Hf5SiN8 [No. 82], at 4 GPa
functional: PBE
volume change: -3.136 %

In2GaAl3N6 [P3m1], at 5 GPa
functional: PBE
volume change: -2.913 %

RuCoNi2Si8 [No. 160], at 8 GPa
functional: PBEsol
volume change: -4.058 %

GeSi5C6 [No. 156], at 2 GPa
functional: PBE
volume change: -0.950 %

In2PSb [No. 160], at 8 GPa
functional: PBEsol
volume change: -10.95 %

SnCdO2 [No. 99], at 3 GPa
functional: PBE+D3(BJ)
volume change: -7.882 %

RuTiCN [No. 186], at 4 GPa
functional: r²SCAN
volume change: -2.670 %

Fe2CoNi [No. 123], at 5 GPa
functional: PBEsol
volume change: -2.208 %